Calculated properties

CuMgCa (#14) | r2SCAN | unscreened free-electron (Drude) plasma energy 4.14 eV | minimum Drude plasma frequency over polarization directions 3.65 eV | first (lowest) plasmon energy 10.08 eV | localised surface plasmon Q factor (−ε1/ε2) for 633 nm light 1.8 | solar absorptance at zero transmittance 21 % | visible transmittance T_vis at a film thickness of 10 nm 43 %